MgCp2 adsorbed on α-cristobalite SiO2(101) with 2.4 OSiMe3 and 2.4 OH per nm², coverage 0.61 per nm², intact by r²SCAN+rVV10 (remark: not checked against measurements; one of several forms of this termination) -> ΔE_ads (negative means binding) -0.46 eV
amorphous InGaZnO₄ (a-InGaZnO₄), O atom (bonded to 1 In, 2 Ga and 1 Zn; 3.86 Å from the defect) at an O vacancy (charge +2; the missing O was bonded to 1 In, 1 Ga and 1 Zn; nearest metals Ga at 2.1 Å, Zn at 2.1 Å, In at 2.5 Å, Ga at 3.0 Å and Zn at 3.4 Å) by LAK on r²SCAN geometries (remark: such values missed their lab check; a learned potential made the glass; the sign means little, as η is near 1) -> nuclear quadrupole coupling constant C_Q of ¹⁷O -2.43 MHz
zinc-blende InP, O_{P}, charge +1, no free-carrier scattering by PBEsol (partly with r²SCAN force constants) + T-matrix and Boltzmann transport (remark: the same calculation in r2SCAN missed its lab check on dopants that give free carriers; the defect's scattering is probably a little low; the change in the bonds probably reaches beyond the atoms calculated) -> lattice contribution to the thermal conductivity at room temperature with 1 × 10¹⁷ defects per cm³ 51.1 W/(m K), phonon thermal conductivity at room temperature and a defect density of 1 × 10¹⁸ cm⁻³ 50.7 W/(m K), κL at room temperature with 1 × 10¹⁹ defects/cm³ 47.5 W/(m K), lattice contribution to the thermal conductivity at room temperature with 1 × 10²⁰ defects per cm³ 33.6 W/(m K), lattice part of the thermal conductivity at room temperature with 1 × 10²¹ defects per cm³ 17.1 W/(m K)
amorphous HfO2 with 6.7 OH per nm², F atom (bonded to Xe; accepting an H bond from O) of intact adsorbed XeF2, coverage 0.84 per nm² by HSE06 ΔSCF on r²SCAN+rVV10 geometries (remark: its lab check passed, but had no case like this; one small patch, and a learned potential made the glass; at best metastable, as a reacted form is lower; less sure, as electrons probably drifted into a level that the hole pulls down) -> F 1s BE (vs. E_vac of the adsorbate-free surface, one-point calibration to experiment) 690.14 eV
surface reaction CHOH_ads → COH_ads + H_ads on single-crystal Pt(111) by RPBE//rev-vdW-DF2 (remark: not checked against measurements) -> reaction energy E_rxn, non-interacting separate adsorbates -0.52 eV
F⁻ production by DEA to gas-phase OsOF with OsO as the neutral fragment by r²SCAN-D4//ωB97X-D3(BJ) (remark: not checked against measurements; a ground state's spin is unsure; lacks the spin-orbit correction) -> thermodynamic threshold energy at 0 K 2.12 eV
H_i in a-In-Ga-Zn-O (In:Ga:Zn = 4:1:1), 174-atom sample no. 5, Fermi level at the conduction band minimum, against ½H2 by HISS (remark: a learned potential made the glass; not checked against measurements; corrected for the glass's own relaxation) -> lowest defect formation energy over all sites, charge state +1 -0.71 eV
fluorinated anatase TiO₂(101) (10.3 F nm⁻²), reaction TiCl3* + F* → Ti vacancy + TiFCl3(g) at a top Ti atom (originally bonded to 4 O and 2 F), 1.16 nm² cell by RPBE//r²SCAN+rVV10 (remark: not checked against measurements; a state may be metastable) -> ΔE_des of the etch product 0.13 eV
surface reaction SiHBr_ads → SiBr_ads + H_ads on single-crystal Mo(321) by RPBE//rev-vdW-DF2 (remark: not checked against measurements) -> reaction energy E_rxn, non-interacting separate adsorbates 0.04 eV
Re segregated at the Σ7 (21-30)[0001] symmetric tilt grain boundary in hcp Ru, substituting on the most compressed Ru site, one solute atom per 0.61 nm² by r2SCAN (remark: this method missed its lab check) -> segregation energy relative to a substitutional site in bulk Ru (negative = favorable segregation) -0.08 eV
bare RuAl(110), C atom (bonded to H, 2 C and Ni; one of 2 alike) of intact adsorbed NiCp2, coverage 1.00 per nm² by RPBE ΔSCF on r²SCAN+rVV10 geometries (remark: its lab check passed, but had no case like this; partly dissociated, with a bond stretched by over 18%) -> carbon 1s electron binding energy below the Fermi level after calibration against a single experimental peak 283.94 eV
amorphous In-Ga-Zn oxide (In:Ga:Zn = 2:1:1), 99 O atoms, defect-free, quenched sample 7 by r²SCAN with semicore states (remark: such values missed their lab check; a learned potential made the glass) -> all-site mean magnitude of C_Q (e²qQ/h) for ¹⁷O 3.77 MHz, mean oxygen-17 quadrupolar coupling magnitude C_Q for the 54 atoms with 3 metal nearest neighbours 4.74 MHz, mean oxygen-17 quadrupolar coupling magnitude C_Q for the 45 atoms with 4 metal nearest neighbours 2.61 MHz
gaseous ZrF2Cl, name: chlorodifluorozirconium by PBE0-D3(BJ)//ωB97X-D3(BJ) -> vertical ionization potential 8.19 eV
gaseous La(CF3)2, name: bis(trifluoromethyl)lanthanum by binary-encounter-Bethe (BEB) theory on Hartree-Fock orbitals with an ωB97M-V threshold (remark: not checked against measurements; Hartree-Fock's electronic state may differ from DFT's) -> Maxwellian electron-impact ionization rate coefficient at Te = 2 eV 1.6e-15 m³/s, Maxwellian electron-impact ionization rate coefficient at Te = 3 eV 5.9e-15 m³/s, Maxwellian electron-impact ionization rate coefficient at Te = 5 eV 2.2e-14 m³/s, Maxwellian electron-impact ionization rate coefficient at Te = 10 eV 8.5e-14 m³/s
lutetium silicide (LuSi) in Cmcm, orthorhombic, hop of a host Lu atom into an adjacent Lu vacancy, 3.58 Å jump with fractional vector -0.5, 0.22, -0.5 by r²SCAN + a wind-force scattering model (remark: this method missed its lab check; its sign is often wrong in transition metals) -> electromigration wind-force coefficient K, Z*_wind × ρ, with j parallel to the jump vector (negative = force in the direction of electron flow) -172 uOhm cm, electron-wind coefficient K = Z*_wind ρ for current along a (negative for a push along the electron flow) -307 uOhm cm, electron-wind force coefficient K, Z_wind × ρ, b-axis current (minus sign means driven along the electron flow) -168 uOhm cm, electromigration wind coefficient K, ρ × Z*_wind, with j ∥ c (negative = force in the direction of electron flow) -15 uOhm cm
Cl⁻ production by DEA to gas-phase GeCl₃ with GeCl₂ as the neutral fragment by r²SCAN-D4//ωB97X-D3(BJ) (remark: not checked against measurements) -> thermodynamic threshold energy at 0 K -1.45 eV